DFT results

We ran transition-state theory on r2SCAN+rVV10 on the reaction Mo(CO)6 → Mo(CO)5* + CO* at a full inhibitor layer of butanal (bound by butanal → C4H7O* + ½ H2; 4.0 per nm²), less one molecule per cell, on clean (110) surface of tungsten (in-plane cell area 1.48 nm², pressure of the gas 10 Pa) (remark: not checked against measurements; an upper limit; with estimated vibrations) and found that its log10 of the reaction probability per collision (250 °C) is 0.0. We ran transition-state theory on rev-vdW-DF2//r2SCAN+rVV10 on the reaction MoO2Cl2 → MoO2Cl* + Cl* at a full inhibitor layer of diethyl sulfide (bound by Et2S → C2H5S* + C2H5*; 2.6 per nm²), less one molecule per cell, on bare Mo(110) (1.54 nm² cell, gas at 10 Pa) (remark: not checked against measurements; an upper limit; the reference layer relaxed to a lower form; with estimated vibrations) and found that its log10 of the reaction probability per collision (400 °C) is 0.0. We ran transition-state theory on ωB97M-V//r2SCAN+rVV10 on the reaction O-H* + Hf(NMe2)4 → O-Hf(NMe2)3* + HNMe2 (Hf(NMe2)4 = tetrakis(dimethylamido)hafnium) on methylated amorphous SiO2 with 2.8 Si-CH3/nm² and 1.4 OH/nm² (model of SiOCH) (in-plane cell area 1.45 nm², pressure of the gas 10 Pa) (remark: r2SCAN+rVV10 missed its lab check on sticking probabilities; an upper limit; no saddle was found; one patch of a glass that a learned potential made; the slab may have a lower form) and found that its log10 of the reaction probability per collision (250 °C) is 0.0. When the reaction [C4H10O3P]* + Ru(chd)(CO)3 → [C4H10O3P]Ru(chd)(CO)2* + CO (Ru(chd)(CO)3 = tricarbonyl(1,3-cyclohexadiene)ruthenium) at a full inhibitor layer of butylphosphonic acid (bound by BuPO3H2 → PC4H10O3* + ½ H2; 5.6 per nm²) on pristine (100) surface of TiN (in-plane cell area 1.78 nm², pressure of the gas 10 Pa) is calculated with transition-state theory on optB88-vdW//r2SCAN+rVV10 (remark: not checked against measurements; from a constrained structure, not a true saddle; with estimated vibrations), the log10 of the reaction probability per collision (250 °C) is -81.2. When the reaction [C6H5N]H* + MoO2Cl2 → [C6H5N]MoO2Cl* + HCl at a full inhibitor layer of aniline (bound by aniline + OH* → C6H6N* + H2O; 2.3 per nm²), less one molecule per cell, on hydroxylated monoclinic ZrO2(-111), with 4.5 bridging OH per nm² (1.33 nm² cell, gas at 10 Pa) is calculated with transition-state theory on optB88-vdW//r2SCAN+rVV10 (remark: not checked against measurements; an upper limit; with estimated vibrations), the log10 of the reaction probability per collision (400 °C) is 0.0. When the reaction N-H* + Hf(OiPr)4 → N-Hf(OiPr)3* + iPrOH (Hf(OiPr)4 = tetraisopropoxohafnium) at a full inhibitor layer of acetylacetone (enol) (bound by Hacac + NH2* → C5H7O2* + NH3; 3.4 per nm²), less one molecule per cell, on amorphous Si3N4 with 4.3 NH2 and 4.3 NH per 100 Å² of surface (in-plane cell area 1.16 nm², pressure of the gas 10 Pa) is calculated with transition-state theory on HSE06-D3(BJ)//r2SCAN+rVV10 (remark: not checked against measurements; from a constrained structure, not a true saddle; its edge-sharing tetrahedra may be unusually reactive; one patch of a glass that a learned potential made; the slab has a lower form; with estimated vibrations), the log10 of the reaction probability per collision (250 °C) is -26.9. We ran transition-state theory on r2SCAN+rVV10 on the reaction Hf(NO3)4 → HfN4O12* (with its ring open) at a full inhibitor layer of butanethiol (bound by BuSH → C4H9S* + ½ H2; 5.7 per nm²) on clean (0001) surface of ruthenium (in-plane cell area 1.57 nm², pressure of the gas 10 Pa) (remark: not checked against measurements; an unconfirmed saddle; the inhibitors move aside, over an unknown barrier; with estimated vibrations) and found that its log10 of the reaction probability per collision (250 °C) is -21.6.